ScPd7Si2 [I4/mmm]
functional: r2SCAN meta-GGA
volume-normalized absorption cross section of a small nanosphere in water (400–700 nm): 14 μm²/μm³
volume-normalized absorption cross section of a small nanosphere in water (700–1350 nm): 5.6 μm²/μm³

ZrNiAl-type TbPdAl
functional: r2SCAN meta-GGA
volume-normalized absorption cross section of a small nanosphere in water (400–700 nm): 19 μm²/μm³
volume-normalized absorption cross section of a small nanosphere in water (700–1350 nm): 6.7 μm²/μm³

WRu3 [Pm-3m]
functional: r2SCAN meta-GGA
volume-normalized absorption cross section of a small nanosphere in water (400–700 nm): 7.4 μm²/μm³
volume-normalized absorption cross section of a small nanosphere in water (700–1350 nm): 2.6 μm²/μm³

Sr2Pt6GaGe [C2/m]
functional: r2SCAN meta-GGA
volume-normalized absorption cross section of a small nanosphere in water (400–700 nm): 15 μm²/μm³
volume-normalized absorption cross section of a small nanosphere in water (700–1350 nm): 6.1 μm²/μm³

Mg3Pd3Ga [R-3m]
functional: r2SCAN meta-GGA
volume-normalized absorption cross section of a small nanosphere in water (400–700 nm): 33 μm²/μm³
volume-normalized absorption cross section of a small nanosphere in water (700–1350 nm): 2.9 μm²/μm³

Y12Pd6Al [Im-3]
functional: r2SCAN meta-GGA
volume-normalized absorption cross section of a small nanosphere in water (400–700 nm): 22 μm²/μm³
volume-normalized absorption cross section of a small nanosphere in water (700–1350 nm): 5.1 μm²/μm³

Am2Ti2O5S2 [I4/mmm]
functional: r2SCAN meta-GGA
volume-normalized absorption cross section of a small nanosphere in water (400–700 nm): 4.4 μm²/μm³
volume-normalized absorption cross section of a small nanosphere in water (700–1350 nm): 4.7 μm²/μm³

Rh5IrPd2 [I4/mmm]
functional: r2SCAN meta-GGA
volume-normalized absorption cross section of a small nanosphere in water (400–700 nm): 7.2 μm²/μm³
volume-normalized absorption cross section of a small nanosphere in water (700–1350 nm): 1.4 μm²/μm³

Ba3Mg4Pd4 [Immm]
functional: r2SCAN meta-GGA
volume-normalized absorption cross section of a small nanosphere in water (400–700 nm): 24 μm²/μm³
volume-normalized absorption cross section of a small nanosphere in water (700–1350 nm): 6.4 μm²/μm³

Ti6Al2O [Fm-3m]
functional: r2SCAN meta-GGA
volume-normalized absorption cross section of a small nanosphere in water (400–700 nm): 14 μm²/μm³
volume-normalized absorption cross section of a small nanosphere in water (700–1350 nm): 5.3 μm²/μm³

SrCa2Pd [Pnma]
functional: r2SCAN meta-GGA
volume-normalized absorption cross section of a small nanosphere in water (400–700 nm): 50 μm²/μm³
volume-normalized absorption cross section of a small nanosphere in water (700–1350 nm): 6.7 μm²/μm³

CaNiGe [I41md]
functional: r2SCAN meta-GGA
volume-normalized absorption cross section of a small nanosphere in water (400–700 nm): 23 μm²/μm³
volume-normalized absorption cross section of a small nanosphere in water (700–1350 nm): 7.3 μm²/μm³

AgTaS3 [Cmcm]
functional: r2SCAN meta-GGA
volume-normalized absorption cross section of a small nanosphere in water (400–700 nm): 5.4 μm²/μm³
volume-normalized absorption cross section of a small nanosphere in water (700–1350 nm): 1.5 μm²/μm³

LaAgSb [P63/mmc]
functional: r2SCAN+rVV10
volume-normalized absorption cross section of a small nanosphere in water (400–700 nm): 12 μm²/μm³
volume-normalized absorption cross section of a small nanosphere in water (700–1350 nm): 3.0 μm²/μm³

Heusler Ni2ZrIn [Fm-3m]
functional: r2SCAN meta-GGA
volume-normalized absorption cross section of a small nanosphere in water (400–700 nm): 14 μm²/μm³
volume-normalized absorption cross section of a small nanosphere in water (700–1350 nm): 7.6 μm²/μm³

CuPdTe4 [P2/m]
functional: r2SCAN+rVV10
volume-normalized absorption cross section of a small nanosphere in water (400–700 nm): 23 μm²/μm³
volume-normalized absorption cross section of a small nanosphere in water (700–1350 nm): 5.8 μm²/μm³

YPd3Zn2 [P6/mmm]
functional: r2SCAN meta-GGA
volume-normalized absorption cross section of a small nanosphere in water (400–700 nm): 22 μm²/μm³
volume-normalized absorption cross section of a small nanosphere in water (700–1350 nm): 4.2 μm²/μm³

Hf3MoZn2 [Cmmm]
functional: r2SCAN meta-GGA
volume-normalized absorption cross section of a small nanosphere in water (400–700 nm): 11 μm²/μm³
volume-normalized absorption cross section of a small nanosphere in water (700–1350 nm): 5.5 μm²/μm³

Mg7In3 [C2/m]
functional: r2SCAN meta-GGA
volume-normalized absorption cross section of a small nanosphere in water (400–700 nm): 6.1 μm²/μm³
volume-normalized absorption cross section of a small nanosphere in water (700–1350 nm): 1.8 μm²/μm³

Ti3CoIr2 [P4/mmm]
functional: r2SCAN meta-GGA
volume-normalized absorption cross section of a small nanosphere in water (400–700 nm): 8.6 μm²/μm³
volume-normalized absorption cross section of a small nanosphere in water (700–1350 nm): 4.5 μm²/μm³

PdIn6Ge2 [P-62m]
functional: r2SCAN meta-GGA
volume-normalized absorption cross section of a small nanosphere in water (400–700 nm): 7.8 μm²/μm³
volume-normalized absorption cross section of a small nanosphere in water (700–1350 nm): 1.9 μm²/μm³

CaMg2Rh2 [P4/mbm]
functional: r2SCAN meta-GGA
volume-normalized absorption cross section of a small nanosphere in water (400–700 nm): 19 μm²/μm³
volume-normalized absorption cross section of a small nanosphere in water (700–1350 nm): 7.1 μm²/μm³

Ag6Au [R-3m]
functional: r2SCAN meta-GGA
volume-normalized absorption cross section of a small nanosphere in water (400–700 nm): 47 μm²/μm³
volume-normalized absorption cross section of a small nanosphere in water (700–1350 nm): 0.51 μm²/μm³

Ca2Ga2Ge [C2/m]
functional: r2SCAN meta-GGA
volume-normalized absorption cross section of a small nanosphere in water (400–700 nm): 13 μm²/μm³
volume-normalized absorption cross section of a small nanosphere in water (700–1350 nm): 4.6 μm²/μm³